crystal, space group, system, method, remark, result
gaseous Si(vinyl)2⁺, -, "doublet, cation of: divinylsilicon", ωB97X-D3(BJ), -, zero point energy (ZPE) 2.327 eV
H-elimination step cyclo[CH(SiH)CHCHCHCH]* → cyclo[CH(Si)CHCHCHCH]* + H* on a CoSi2(110) slab with Co/Si termination, -, -, RPBE//rev-vdW-DF2, not checked against measurements, reaction energy at infinite separation of the adsorbed species -0.54 eV
pre-reaction complex of the gas-phase ligand exchange ZrF4 + AlH(CH3)2 → ZrHF3 + Al(CH3)2F, -, singlet state, r²SCAN-D4//ωB97X-D3(BJ), not checked against measurements, enthalpy at 298 K with respect to the infinitely separated reactants -89.6 kJ mol⁻¹
antipolar Pbca polymorph of ZrO2 co-substituted with lanthanum (12.5% of metal sites) and titanium (6.25% of metal sites) and compensated by oxygen vacancies (3.12% of oxygen sites), -, "unstressed, disorder represented by a single Zr26La4Ti2O62 quasirandom cell", r²SCAN, not checked against measurements, "pseudocubic short-axis length 5.108 Å; length of the middle pseudocubic axis 5.183 Å; max(a_pc, b_pc, c_pc) 5.307 Å"
pristine (010) facet of Pnma NiSi (smallest lattice constant b), -, "O atom (in C5CrO5; bonded to C; one of 4 alike) of reacted Cr(CO)6 (split into C5CrO5 (on Ni and Si) and CO (on Ni)), adsorption density 0.89 nm⁻²", PBEsol ΔSCF on r²SCAN+rVV10 geometries, "not checked against measurements; the thin slab distorts; the surface is metastable, as it has a lower form; other products may be lower", O 1s core-level shift (CLS) from O bound to C in gas-phase Cr(CO)6 after conversion to the vacuum scale by adding the adsorbate-free surface's work function -2.63 eV
Os2Al3, I4/mmm, Va_Al defect, r²SCAN, this method missed its lab check on diffusion in compounds; uses lower magnetic states in which it wasn't relaxed, "migration barrier perpendicular to the c axis 0.99 eV; basal-plane diffusion activation energy Q, E_f + E_m, stoichiometric composition at 300 °C 3.52 eV; migration energy E_m (∥ c) 2.21 eV; c-axis diffusion activation energy Q, E_f + E_m, stoichiometric composition at 300 °C 4.74 eV"
non-crystalline InGaZnO4 formed by cooling at 270 kelvin per picosecond, -, "O atom (neighbours Ga at 1.86 Å (which has 4 O), In at 2.12 Å (5 O), In at 2.13 Å (3 O); 2.79 Å from the defect) at an O vacancy holding one H (charge 0; as H on metal; the missing O was bonded to 2 In, 1 Ga and 1 Zn; nearest metals Ga at 1.8 Å, Zn at 1.8 Å, In at 2.3 Å, In at 3.5 Å and In at 3.6 Å)", HSE06 on r²SCAN geometries, a learned potential made the glass; this form is never the stable one in HSE06, integrated s spin density within the atom's PAW sphere 0.005 electrons; p-projected spin density integrated over the atomic PAW sphere 0.049 electrons
"InMe3 adsorbed on Si(100)-(2×1), with one NH2 and one H on each dimer, and every NH2 on the same side of the row", -, associative (non-dissociative) adsorption at 0.85 nm⁻², HSE06-D3//r²SCAN+rVV10, not checked against measurements, E_ad (negative values indicate attraction to the surface) -1.00 eV
"near-interfacial V_O in an amorphous Al2O3/InGaZnO4 bilayer, both layers amorphous", -, "2.0 Å into the amorphous Al2O3 from interface 2, total charge +1, reaction: H in the O vacancy → the vacancy + H on a nearby anion", r²SCAN + transition-state theory with a kT/h prefactor, one path at one site in one model; an end point may not be fully relaxed; not checked against measurements, "log10 k_f (k_f in s⁻¹, ZPE-corrected) at 125 °C -21.9; log10 k_f (k_f in s⁻¹, ZPE-corrected) at 400 °C -7.4; base-10 logarithm of the reverse rate constant (s⁻¹) including zero-point energy at 125 °C 8.7; base-10 logarithm of the reverse rate constant (s⁻¹) including zero-point energy at 400 °C 10.7"
TiN(111) surface with 1 ML of NH at the lattice positions of the next N layer, -, "(dimethylamino)trimethylsilane adsorbed, cell footprint 0.93 nm²", r²SCAN+rVV10, -, minimum N(molecule)–H(surface) distance 2.19 Å; net charge of the adsorbed molecule by Bader charge analysis 0.01 e
Al3Ti, I4/mmm, "(103) facet, outer planes as cut: Al/Al/Ti/Al at depths of 0.0/0.6/1.1/1.7 Å, axes: 3.8 × 3.8 × 8.6 Å", r²SCAN+rVV10//rev-vdW-DF2, not checked against measurements, specific surface energy (at mid-range chemical potentials) 2.05 J m-2
interstitial H in the subsurface of Al/Ni-terminated NiAl(110), -, "1.4 H atoms/nm², lowest-energy site 2.15–4.3 Å below the surface", BEEF-vdW on rescaled rev-vdW-DF2 geometries, the same calculation in rev-vdW-DF2 missed its lab check on pure metals, hydrogen absorption energy E_abs referenced to gas-phase 1/2 H2 (negative values are exothermic) 0.99 eV; energy relative to adsorbed H 1.16 eV
Ta3B2, P4/mbm, -, r²SCAN with spin–orbit coupling + Boltzmann transport, the same calculation in r2SCAN missed its lab check, ρ_ph along the a axis at 673 K 30.5 μΩ cm; phonon-limited electrical resistivity along c at 673 K 17.5 μΩ cm; orientationally averaged phonon-limited resistivity at 673 K 24.5 μΩ cm
gas-phase dissociation HfCp2Cl2⁻ → HfCp2Cl + Cl⁻, -, -, ωB97M-V//ωB97X-D3(BJ), not checked against measurements, dissociation energy at 0 K 1.67 eV
Be/Sn co-substituted wurtzite AlN with cation-site fractions of 8.33% Be and 8.33% Sn, -, "single-domain, fully relaxed Al40Be4Sn4N48 supercell, one special quasi-random structure", LDA, not checked against measurements, elastic constant C11 373 GPa; elastic constant C12 136 GPa; elastic constant C13 112 GPa; elastic constant C33 344 GPa; elastic constant C44 107 GPa
amorphous In-Ga-Zn oxide (In:Ga:Zn = 1:4:1), -, "Ga atom (bonded to 4 O; 2.58 Å from the defect) at interstitial H (charge +1; as a hydroxyl; nearest metals Ga at 2.4 Å, Ga at 2.6 Å, In at 2.6 Å, Ga at 2.8 Å and Ga at 2.9 Å)", r²SCAN, "not checked against measurements; a learned potential made the glass; includes a lasting rearrangement of the glass; without the cell's charged background, about 0.2 eV higher per unit of positive charge; with the core hole its sign may differ", initial-state Ga 1s core-level shift (CLS) from the mean Ga binding energy in the defect-free film 0.02 eV; initial-state gallium 1s core-electron binding energy minus that of the same atom without the defect 0.13 eV